Simulation summary

compound & symmetry & case & functional & remark & result \\
\hline
Sc4InGaN2 & P-6m2 & neutral In vacancy, 32-atom cell, from the pure elements & PET-OMat-S (machine-learned potential) & - & defect formation energy 1.80 eV \\
Al$_{3}$CoSc$_{3}$Sn$_{2}$ & P31m & point defect In$_{Al}$, 1 in 9 & MS-PBEl & - & density of states within about 0.4 eV of the Fermi level 0.428 states/eV per atom \\
Pt5S4Se5Te & P3m1 & - & GFN1-xTB (tight binding) & - & density of states within about 0.4 eV of the Fermi level 0.315 states/eV per atom \\
BSc$_{6}$Se$_{5}$ & C2/m & neutral point defect V$_{Se}$ (site 1 of 3), 36-atom cell, from the pure elements & LDA & doubtful: it includes the strain energy of another functional's geometry & defect formation energy 4.42 eV \\
ordered Sr$_{1.5}$Ca$_{0.5}$ScAg$_{4}$Ge$_{3}$ & Fmm2 & - & PBEsol & - & volume 21.4 Å³ per atom \\
Al$_{2}$Rh$_{3}$W & P4/mmm & (1 1 0) slab, 12.1 Å film & r2SCAN & - & work function 4.72 eV \\
AsCs$_{4}$I & R$\bar{3}$m & neutral point defect V$_{As}$, 24-atom cell, from the pure elements & r2SCAN & - & defect formation energy 2.28 eV \\
PtCu3 & Pm-3m & Mo substituting for Pt, 1 in 8 & HSE06 & - & substitution energy 3.35 eV \\
AlAs$_{3}$Ga$_{2}$ & P31m & - & r2SCAN & - & hole mass (harmonic mean over directions) 0.198 m_e \\
ordered PtS$_{0.5}$SeTe$_{0.5}$ & Cm & point defect I$_{S}$ (site 1 of 2), 1 in 6 & r2SCAN+D3(BJ) & - & lattice constant a 12.78 Å; lattice constant b 3.763 Å; lattice constant c 12.82 Å; mean distance from the doped site to its 3 nearest neighbours 2.765 Å; change in volume per atom 3.745 % \\
Bi$_{2}$O$_{6}$Se & Ccce & (1 1 0) slab, 8.0 Å film & r2SCAN & - & ionization potential 6.87 eV \\
zincblende cadmium sulfide & F$\bar{4}$3m & point defect Ca$_{Cd}$, 1 in 16 & HSE06 & - & lattice constant a 5.911 Å; mean distance from the doped site to its 4 nearest neighbours 2.691 Å; change in volume per atom 1.271 % \\
Pt$_{2}$Ta & I4/mmm & (0 0 1) slab, 12.6 Å film & HSE06 & - & calculated band gap 0.00 eV \\
LaIrAl3 & - & (100) film, about 9 Å thick, with In for the outermost Al & HSE06 & - & calculated band gap 0.00 eV \\
Nb4Al2CN & P-3m1 & Bi substituting for Nb (next to 3 C), 1 in 16 & r2SCAN & - & density of states within about 0.4 eV of the Fermi level 0.394 states/eV per atom \\
Ag$_{2}$Al$_{3}$Ni & P$\bar{6}$m2 & neutral point defect V$_{Al}$ (3-fold site), 24-atom cell, from the pure elements & r2SCAN & - & defect formation energy 1.61 eV \\